DFT results

Calculations on cubic PbPd2Sc in Fm-3m with r2SCAN meta-GGA yield an average partial charge on scandium by Bader partitioning of 1.62 e, an average partial charge on palladium by Bader partitioning of -0.82 e and an average partial charge on lead by Bader partitioning of 0.01 e.

Calculations on monoclinic Mo2O12P2Sr in P21/c with r2SCAN meta-GGA yield an average partial charge on strontium by Bader partitioning of 1.74 e, an average partial charge on molybdenum by Bader partitioning of 2.88 e, an average partial charge on phosphorus by Bader partitioning of 3.89 e and an average partial charge on oxygen by Bader partitioning of -1.27 e.

With r²SCAN+rVV10, we obtain for monoclinic CsLu5Se8 in C2/m an average partial charge on cesium by Bader partitioning of 0.84 e, an average partial charge on lutetium by Bader partitioning of 1.90 e and an average partial charge on selenium by Bader partitioning of -1.29 e.

With r²SCAN+rVV10, we obtain for monoclinic Bi4NiPt in P2/m an average partial charge on nickel by Bader partitioning of -0.37 e, an average partial charge on platinum by Bader partitioning of -0.91 e and an average partial charge on bismuth by Bader partitioning of 0.32 e.

Calculations on Rh2Al5 in P63/mmc with r2SCAN meta-GGA yield an average partial charge on rhodium by Bader partitioning of -4.24 e and an average partial charge on aluminum by Bader partitioning of 1.70 e.

With r²SCAN+rVV10, we obtain for orthorhombic Br6Ga2Th in Pnnm an average partial charge on gallium by Bader partitioning of 0.69 e, an average partial charge on thorium by Bader partitioning of 2.43 e and an average partial charge on bromine by Bader partitioning of -0.64 e.

Calculations on hexagonal Au2Ga3Sc3 in P-62m with r2SCAN meta-GGA yield an average partial charge on scandium by Bader partitioning of 1.60 e, an average partial charge on gold by Bader partitioning of -1.63 e and an average partial charge on gallium by Bader partitioning of -0.51 e.

With r2SCAN meta-GGA, we obtain for cubic Cu2Mg in Fd-3m an average partial charge on magnesium by Bader partitioning of 1.56 e and an average partial charge on copper by Bader partitioning of -0.78 e.

With r2SCAN meta-GGA, we obtain for monoclinic AsF8K2 in C2/m an average partial charge on potassium by Bader partitioning of 0.92 e, an average partial charge on arsenic by Bader partitioning of 3.28 e and an average partial charge on fluorine by Bader partitioning of -0.64 e.

Calculations on orthorhombic Cl3Pr3Ru in Pnma with r²SCAN+rVV10 yield an average partial charge on praseodymium by Bader partitioning of 1.43 e, an average partial charge on ruthenium by Bader partitioning of -1.80 e and an average partial charge on chlorine by Bader partitioning of -0.83 e.

With r2SCAN meta-GGA, we obtain for rhombohedral Ru4TaZr3 in R-3m an average partial charge on zirconium by Bader partitioning of 1.56 e, an average partial charge on tantalum by Bader partitioning of 1.10 e and an average partial charge on ruthenium by Bader partitioning of -1.44 e.

Calculations on Ca2Au7In in P-4m2 with r2SCAN meta-GGA yield an average partial charge on calcium by Bader partitioning of 1.49 e, an average partial charge on gold by Bader partitioning of -0.54 e and an average partial charge on indium by Bader partitioning of 0.76 e.

With r2SCAN meta-GGA, we obtain for orthorhombic Au5In3 in Cmmm an average partial charge on gold by Bader partitioning of -0.48 e and an average partial charge on indium by Bader partitioning of 0.81 e.

Calculations on monoclinic C14H11Cl2N in P21 with r²SCAN+rVV10 yield an average partial charge on carbon by Bader partitioning of 0.08 e, an average partial charge on hydrogen by Bader partitioning of 0.06 e, an average partial charge on nitrogen by Bader partitioning of -1.28 e and an average partial charge on chlorine by Bader partitioning of -0.24 e.

Calculations on rhombohedral B6CaIr12 in R-3m with r2SCAN meta-GGA yield an average partial charge on calcium by Bader partitioning of 1.53 e, an average partial charge on iridium by Bader partitioning of -0.23 e and an average partial charge on boron by Bader partitioning of 0.20 e.

With r2SCAN meta-GGA, we obtain for monoclinic AgCoSe2 in P21/m an average partial charge on silver by Bader partitioning of 0.23 e, an average partial charge on cobalt by Bader partitioning of 0.62 e and an average partial charge on selenium by Bader partitioning of -0.42 e.

Calculations on BaPd2Ge2 in P4/nmm with r2SCAN meta-GGA yield an average partial charge on barium by Bader partitioning of 1.28 e, an average partial charge on palladium by Bader partitioning of -0.62 e and an average partial charge on germanium by Bader partitioning of -0.02 e.

With r2SCAN meta-GGA, we obtain for CaMg2Ti2O7 in Cmc21 an average partial charge on calcium by Bader partitioning of 1.59 e, an average partial charge on magnesium by Bader partitioning of 1.76 e, an average partial charge on titanium by Bader partitioning of 2.33 e and an average partial charge on oxygen by Bader partitioning of -1.39 e.

With r²SCAN+rVV10, we obtain for monoclinic Bi3Sb2 in Cm an average partial charge on bismuth by Bader partitioning of 0.16 e and an average partial charge on antimony by Bader partitioning of -0.23 e.

With r2SCAN meta-GGA, we obtain for cubic Ba4O12Sb3Sr in Im-3m an average partial charge on barium by Bader partitioning of 1.60 e, an average partial charge on strontium by Bader partitioning of 1.58 e, an average partial charge on antimony by Bader partitioning of 2.79 e and an average partial charge on oxygen by Bader partitioning of -1.36 e.

With r2SCAN meta-GGA, we obtain for tetragonal Ge2TiY2 in P4/mbm an average partial charge on yttrium by Bader partitioning of 1.53 e, an average partial charge on titanium by Bader partitioning of 0.50 e and an average partial charge on germanium by Bader partitioning of -1.78 e.

Calculations on rhombohedral Ca4GaIn2 in R-3m with r2SCAN meta-GGA yield an average partial charge on calcium by Bader partitioning of 1.29 e, an average partial charge on indium by Bader partitioning of -2.04 e and an average partial charge on gallium by Bader partitioning of -1.10 e.

With r2SCAN meta-GGA, we obtain for cubic In7IrO8V in F-43m an average partial charge on indium by Bader partitioning of 1.35 e, an average partial charge on iridium by Bader partitioning of -1.39 e, an average partial charge on vanadium by Bader partitioning of 2.09 e and an average partial charge on oxygen by Bader partitioning of -1.27 e.

Calculations on Ac3Bi2Te in Immm with r²SCAN+rVV10 yield an average partial charge on actinium by Bader partitioning of 1.70 e, an average partial charge on bismuth by Bader partitioning of -1.80 e and an average partial charge on tellurium by Bader partitioning of -1.50 e.